Task: estimate the HSE06 result for the niobium-aluminum pair (Nb_Hf–Al_Hf) in baddeleyite-type HfO₂ (charge +1, spin 1/2, about C1 symmetry, nucleus: O with 3 Hf at 2.03 to 2.16 Å, 2.94 Å from the atom with the most spin) (remark: a lower, rearranged state exists).
Answer: isotropic ¹⁷O hyperfine coupling a -3.40 MHz, axial ¹⁷O hyperfine coupling b (A∥ = a + 2b) -3.88 MHz, quadrupole coupling eQVzz/h of ¹⁷O -0.97 MHz, field-gradient asymmetry η 0.58, net spin on the atom (in its Voronoi cell) 0.021 electrons and net s spin on the atom (in its PAW sphere) 0.001 electrons

Task: estimate the HSE06 result for the yttrium-fluorine pair (Y_Hf–F_O) in ordered Hf₀.₅Zr₀.₅O₂ (space group Pc) (polar orthorhombic phase, Hf and Zr in alternate (001) planes, charge +1, spin 1/2, on the O site with 2 Hf and 1 Zr at a mean 2.11 Å, about C1 symmetry, nucleus: O with 2 Zr at 2.12 to 2.17 Å, 1 O at 2.35 Å and 1 Y at 2.35 Å, with the most spin) (remark: a lower, rearranged state exists).
Answer: isotropic ¹⁷O hyperfine coupling a -52.3 MHz, axial ¹⁷O hyperfine coupling b (A∥ = a + 2b) -97.9 MHz, quadrupole coupling eQVzz/h of ¹⁷O -10.7 MHz, field-gradient asymmetry η 0.11, net spin on the atom (in its Voronoi cell) 0.632 electrons and net s spin on the atom (in its PAW sphere) 0.011 electrons

Q: What does HSE06 give for cobalt incorporated on the lanthanum sublattice (Co_La) in hexagonal La₂O₃ (charge 0, spin 2, about Cs symmetry, nucleus: O with 1 Co at 1.83 Å and 3 La at 2.54 to 2.61 Å, 1.83 Å from the atom with the most spin, mean of 2 alike)?
A: The isotropic ¹⁷O hyperfine coupling a is -12.9 MHz, the axial ¹⁷O hyperfine coupling b (A∥ = a + 2b) is -2.01 MHz, the quadrupole coupling eQVzz/h of ¹⁷O is -2.10 MHz, the field-gradient asymmetry η is 0.19, the net spin on the atom (in its Voronoi cell) is 0.264 electrons and the net s spin on the atom (in its PAW sphere) is 0.007 electrons.

Task: estimate the r2SCAN on HSE06 geometries result for Mn on Zr's site in monoclinic ZrO2 (space group P21/c) (charge +2, spin 1/2, about C1 symmetry, nucleus: O with 1 Mn at 1.84 Å and 2 Zr at 2.11 to 2.19 Å, 1.84 Å from the atom with the most spin) (remark: the ground state is unsure; may be spin-contaminated; in a test radical the isotropic part was over 25% off the all-electron value).
Answer: isotropic ¹⁷O hyperfine coupling a -4.27 MHz and axial ¹⁷O hyperfine coupling b (A∥ = a + 2b) 12.5 MHz

Task: estimate the HSE06 result for the germanium-chlorine pair (Ge_Al–Cl_O) in α-Al₂O₃ (space group R3̄c) (charge +1, spin 1/2, about C1 symmetry, nucleus: O with 3 Al at 1.83 to 1.97 Å and 1 Ge at 2.01 Å, 2.01 Å from the atom with the most spin) (remark: this charge is never the stable one).
Answer: isotropic ¹⁷O hyperfine coupling a -130 MHz, axial ¹⁷O hyperfine coupling b (A∥ = a + 2b) -21.9 MHz, quadrupole coupling eQVzz/h of ¹⁷O 2.52 MHz, field-gradient asymmetry η 0.86, net spin on the atom (in its Voronoi cell) 0.130 electrons and net s spin on the atom (in its PAW sphere) 0.015 electrons

Q: What does r2SCAN on HSE06 geometries give for gold incorporated on the titanium sublattice (Au_Ti) in tetragonal SrTiO₃ (space group I4/mcm) (charge 0, spin 1/2, about C1 symmetry, nucleus: O with 1 Ti at 1.97 Å, 1 Au at 1.99 Å and 3 Sr at 2.59 to 2.91 Å, 1.99 Å from the atom with the most spin) (remark: this charge is never the stable one; some of the distortion may be the host's own; in a test radical the isotropic part was over 25% off the all-electron value)?
A: The isotropic ¹⁷O hyperfine coupling a is -13.7 MHz and the axial ¹⁷O hyperfine coupling b (A∥ = a + 2b) is -4.10 MHz.

Task: estimate the HSE06 result for chromium incorporated on the magnesium sublattice (Cr_Mg) in rock-salt MgO (charge +2, spin 1, about C2h symmetry, nucleus: O with 1 Cr at 1.98 Å and 5 Mg at 2.12 to 2.27 Å, 1.98 Å from the atom with the most spin, mean of 2 alike).
Answer: isotropic ¹⁷O hyperfine coupling a 0.17 MHz, axial ¹⁷O hyperfine coupling b (A∥ = a + 2b) 2.79 MHz, quadrupole coupling eQVzz/h of ¹⁷O -3.32 MHz, field-gradient asymmetry η 0.00, net spin on the atom (in its Voronoi cell) 0.028 electrons and net p spin on the atom (in its PAW sphere) 0.014 electrons

Q: What does DD-PBE0 on HSE06 geometries give for the vacancy-nitrogen pair (Vac_O–N_O) in tetragonal ZrSiO₄ (space group I4₁/amd) (charge +2, spin 1/2, about Cs symmetry, nucleus: O with 1 Si at 1.63 Å and 2 Zr at 2.15 to 2.29 Å, 2.89 Å from the atom with the most spin, mean of 2 alike)?
A: The isotropic ¹⁷O hyperfine coupling a is -1.72 MHz, the axial ¹⁷O hyperfine coupling b (A∥ = a + 2b) is -2.09 MHz, the quadrupole coupling eQVzz/h of ¹⁷O is -3.06 MHz and the net spin on the atom (in its Voronoi cell) is 0.010 electrons.

Q: What does DD-PBE0 on HSE06 geometries give for the fluorine-aluminum pair (F_O–Al_Ti) in rutile TiO₂ (space group P4₂/mnm) (charge +1, spin 1/2, about C1 symmetry, nucleus: O with 2 Ti at 1.90 to 1.99 Å and 1 Al at 1.92 Å, 2.67 Å from the atom with the most spin)?
A: The isotropic ¹⁷O hyperfine coupling a is -5.00 MHz, the axial ¹⁷O hyperfine coupling b (A∥ = a + 2b) is -5.30 MHz and the net spin on the atom (in its Voronoi cell) is 0.030 electrons.

Task: estimate the PBEsol on HSE06 geometries result for the germanium-calcium pair (Ge_Y–Ca_Y) in cubic Y₂O₃ (space group Ia3̄) (charge +2, spin 1, on the Y site with 6 O at a mean 2.28 Å and the Y site with 6 O at a mean 2.28 Å, about C1 symmetry, nucleus: O with 1 Ge at 1.78 Å, 2 Y at 2.46 to 2.64 Å and 1 Ca at 2.68 Å, 3.08 Å from the atom with the most spin).
Answer: isotropic ¹⁷O hyperfine coupling a -2.40 MHz, axial ¹⁷O hyperfine coupling b (A∥ = a + 2b) -6.63 MHz, quadrupole coupling eQVzz/h of ¹⁷O -5.48 MHz and net spin on the atom (in its Voronoi cell) 0.110 electrons

Q: What does r2SCAN on HSE06 geometries give for copper incorporated on the tin sublattice (Cu_Sn) in rutile SnO₂ (charge 0, spin 3/2, about C2v symmetry, nucleus: O with 1 Cu at 2.01 Å and 2 Sn at 2.05 Å, 2.01 Å from the atom with the most spin, mean of 4 alike) (remark: the ground state is unsure; in a test radical the isotropic part was over 25% off the all-electron value)?
A: The isotropic ¹⁷O hyperfine coupling a is -22.8 MHz and the axial ¹⁷O hyperfine coupling b (A∥ = a + 2b) is -7.35 MHz.

Q: What does HSE06 give for O on As's site next to Si on Ga's site in zinc-blende GaAs (space group F-43m) (charge +1, spin 1/2, about C1 symmetry, nucleus: O with 1 Si at 1.62 Å and 1 Ga at 1.98 Å, part of the defect, 3.08 Å from the atom with the most spin) (remark: this charge is never the stable one)?
A: The isotropic ¹⁷O hyperfine coupling a is -87.8 MHz, the axial ¹⁷O hyperfine coupling b (A∥ = a + 2b) is -4.47 MHz, the quadrupole coupling eQVzz/h of ¹⁷O is -5.84 MHz, the field-gradient asymmetry η is 0.34, the net spin on the atom (in its Voronoi cell) is 0.074 electrons and the net s spin on the atom (in its PAW sphere) is 0.010 electrons.